Computed values

DFT-r2SCAN run on Ga3InPAs3 [P3m1] finished: calculated smallest direct gap = 0.436 eV
PBE0 run on C6H4BrNO3 [P21/c], under an applied pressure of 3 GPa finished: calculated smallest direct gap = 2.820 eV